Computed values

Formula; Symmetry; Theory; Remark; Mixing energy relative to LaCuO2 and LaCuS2 in the R-3m structure [meV atom⁻¹]
Cu1 La1 O1 S1; R3m; optB88-vdW; doubtful: it includes the strain energy of another functional's geometry; 36.30